First-principles data

Crystal	Case	Theory	Remark	Result
amorphous Al2O3 with 7.2 OH/nm²	reaction O-H* + AsH3 → O-AsH2* + H2, surface cell area 1.11 nm², p = 10 Pa	transition-state theory on rev-vdW-DF2//r2SCAN+rVV10	this method missed its lab check on sticking probabilities; a lower path may exist; one patch of a glass that a learned potential made; the slab has a lower form	Arrhenius activation energy of the reaction from the adsorbed state (250 °C) 1.66 eV; log10 of the rate constant of the reaction from the adsorbed state in s⁻¹ (250 °C) -4.9; log10 of the reaction probability per collision (250 °C) -17.7
Cu2O(100) with 5.6×10¹⁴ cm⁻² bridging OH (copper native oxide model)	reaction [C2H5O]* + MoCl5 → Cl* + [C2H5O]MoCl4 at a full inhibitor layer of ethanol (bound by EtOH + OH* → C2H5O* + H2O; 5.6 per nm²), surface cell area 1.43 nm², p = 10 Pa	transition-state theory on HSE06-D3(BJ)//r2SCAN+rVV10	not checked against measurements; from a constrained structure, not a true saddle; its electronic state is in doubt; the adsorbed precursor is ionized, so this holds only at about one per cell; with estimated vibrations	Arrhenius activation energy of the reaction from the adsorbed state (400 °C) 0.53 eV; log10 of the rate constant of the reaction from the adsorbed state in s⁻¹ (400 °C) 9.2
amorphous Ta2O5 with 4.7 OH per nm²	reaction O-H* + MoF6 → O-MoF5* + HF, 1.27 nm² cell, gas at 10 Pa	transition-state theory on ωB97M-V//r2SCAN+rVV10	r2SCAN+rVV10 missed its lab check on sticking probabilities; a lower path may exist; a proton moves first, over the path's highest saddle; includes a surface proton's move; one patch of a glass that a learned potential made; other bonds change too; the slab has a lower form	Arrhenius activation energy of the reaction from the adsorbed state (250 °C) 0.05 eV; log10 of the rate constant of the reaction from the adsorbed state in s⁻¹ (250 °C) 12.6
amorphous Si3N4 with surface densities of 4.3 NH2 and 4.3 NH per nm²	reaction N-H* + PH2(tBu) → N-PH(tBu)* + H2 (PH2(tBu) = (tert-butyl)phosphine), surface cell area 1.16 nm², p = 10 Pa	transition-state theory on ωB97M-V//r2SCAN+rVV10	r2SCAN+rVV10 missed its lab check on sticking probabilities; its edge-sharing tetrahedra may be unusually reactive; one patch of a glass that a learned potential made; the slab has a lower form; with estimated vibrations	Arrhenius activation energy of the reaction from the adsorbed state (250 °C) 2.34 eV; log10 of the rate constant of the reaction from the adsorbed state in s⁻¹ (250 °C) -11.7; log10 of the reverse rate constant in s⁻¹ (250 °C) -6.8; log10 of the reaction probability per collision (250 °C) -23.4
native oxide of tungsten, modeled as amorphous WO3 with 4.1 OH per nm²	reaction O-H* + MoO2Cl2 → O-MoO2Cl* + HCl at a full inhibitor layer of ethanol (bound by EtOH + OH* → C2H5O* + H2O; 3.4 per nm²), surface cell area 1.46 nm², p = 10 Pa	transition-state theory on optB88-vdW//r2SCAN+rVV10	not checked against measurements; one patch of a glass that a learned potential made; with estimated vibrations	Arrhenius activation energy of the reaction from the adsorbed state (400 °C) 1.05 eV; log10 of the rate constant of the reaction from the adsorbed state in s⁻¹ (400 °C) 5.4; log10 of the reverse rate constant in s⁻¹ (400 °C) 10.4; log10 of the reaction probability per collision (400 °C) -5.9
amorphous SiO2 with 4.1 OH/nm²	reaction [C6H5O3P]H* + MoCl5 → [C6H5O3P]MoCl4* + HCl at a full inhibitor layer of phenylphosphonic acid (bound by PhPO3H2 + OH* → PC6H6O3* + H2O; 3.4 per nm²), less one molecule per cell,, surface cell area 1.45 nm², p = 10 Pa	transition-state theory on rev-vdW-DF2//r2SCAN+rVV10	not checked against measurements; from a constrained structure, not a true saddle; one patch of a glass that a learned potential made; the products lie above the transition state; the slab has a lower form; with estimated vibrations	Arrhenius activation energy of the reaction from the adsorbed state (400 °C) 1.38 eV; log10 of the rate constant of the reaction from the adsorbed state in s⁻¹ (400 °C) 2.8; log10 of the reaction probability per collision (400 °C) -5.0
clean molybdenum (110) surface	reaction [C4H9O3P]H* + MoOCl4 → [C4H9O3P]MoOCl3* + HCl at a full inhibitor layer of butylphosphonic acid (bound by BuPO3H2 → PC4H10O3* + ½ H2; 5.9 per nm²), surface cell area 1.54 nm², p = 10 Pa	transition-state theory on r2SCAN+rVV10	not checked against measurements; each molecule is taken to wait as the bound ion; from a constrained structure, not a true saddle; its electronic state is in doubt; the adsorbed precursor is ionized, so this holds only at about one per cell; with estimated vibrations	Arrhenius activation energy of the reaction from the adsorbed state (400 °C) 5.05 eV; log10 of the prefactor of the reaction from the adsorbed state in s⁻¹ (400 °C) 12.2; log10 of the rate constant of the reaction from the adsorbed state in s⁻¹ (400 °C) -25.6
bare C54-TiSi2(001)	reaction MoCl5 → MoCl4* + Cl* at a full inhibitor layer of acetic acid (bound by AcOH → C2H3O2* + H*; 3.2 per nm²), 1.57 nm² cell, gas at 10 Pa	transition-state theory on optB88-vdW//r2SCAN+rVV10	not checked against measurements; an unconfirmed saddle; the slab has a lower form; with estimated vibrations	Arrhenius activation energy of the reaction from the adsorbed state (400 °C) 0.13 eV; log10 of the rate constant of the reaction from the adsorbed state in s⁻¹ (400 °C) 12.2; log10 of the reaction probability per collision (400 °C) 0.0
amorphous HfO2 with 6.7 OH/nm²	reaction O-H* + APTES → O-Si(OEt)2(C3H8N)* + EtOH (APTES = (3-aminopropyl)triethoxysilane), surface cell area 1.19 nm², p = 10 Pa	transition-state theory on r2SCAN+rVV10	this method missed its lab check on sticking probabilities; one patch of a glass that a learned potential made; with estimated vibrations	Arrhenius activation energy of the reaction from the adsorbed state (250 °C) 0.88 eV; log10 of the prefactor of the reaction from the adsorbed state in s⁻¹ (250 °C) 11.7; log10 of the rate constant of the reaction from the adsorbed state in s⁻¹ (250 °C) 3.3; log10 of the reverse rate constant in s⁻¹ (250 °C) 1.7; log10 of the reaction probability per collision (250 °C) 0.0
clean tungsten (110) surface	reaction [C7H7N]H* + HfCl4 → [C7H7N]HfCl3* + HCl at a full inhibitor layer of p-toluidine (bound by toluidine → C7H8N* + ½ H2; 2.0 per nm²), surface cell area 1.48 nm², p = 10 Pa	transition-state theory on rev-vdW-DF2//r2SCAN+rVV10	not checked against measurements; with estimated vibrations	Arrhenius activation energy of the reaction from the adsorbed state (250 °C) 1.70 eV; log10 of the rate constant of the reaction from the adsorbed state in s⁻¹ (250 °C) -3.3; log10 of the reverse rate constant in s⁻¹ (250 °C) 11.5; log10 of the reaction probability per collision (250 °C) -11.1
bare Cu(111)	reaction HfCl4 → HfCl3* + Cl* at a full inhibitor layer of butylphosphonic acid (bound by BuPO3H2 → PC4H10O3* + ½ H2; 5.4 per nm²), less one molecule per cell,, 1.48 nm² cell, gas at 10 Pa	transition-state theory on optB88-vdW//r2SCAN+rVV10	not checked against measurements; from a constrained structure, not a true saddle; the inhibitors move aside, over an unknown barrier; the reference layer relaxed to a lower form; the top may be a constrained point on the way into the layer; with estimated vibrations	Arrhenius activation energy of the reaction from the adsorbed state (250 °C) 0.80 eV; log10 of the rate constant of the reaction from the adsorbed state in s⁻¹ (250 °C) 4.3; log10 of the reverse rate constant in s⁻¹ (250 °C) -7.5; log10 of the reaction probability per collision (250 °C) -9.2
clean TiN(100) surface	reaction [C2H5O]* + HfCl4 → Cl* + [C2H5O]HfCl3 at a full inhibitor layer of ethanol (bound by EtOH → C2H5O* + ½ H2; 6.7 per nm²), less one molecule per cell,, surface cell area 1.78 nm², p = 10 Pa	transition-state theory on optB88-vdW//r2SCAN+rVV10	not checked against measurements; from a constrained structure, not a true saddle; the constraint may raise the top; the products lie above the transition state; with estimated vibrations	Arrhenius activation energy of the reaction from the adsorbed state (250 °C) 0.52 eV; log10 of the rate constant of the reaction from the adsorbed state in s⁻¹ (250 °C) 7.6; log10 of the reaction probability per collision (250 °C) -3.4